Simulation summary

Compound  Space group  Functional  Energy of mixing from AgCu2AsS4 and AgCu2AsSe4 in the I-42m structure [meV/atom]
AgCu2AsSe2S2  Fmm2  MACE-MPA-0 (machine-learned potential)  1.681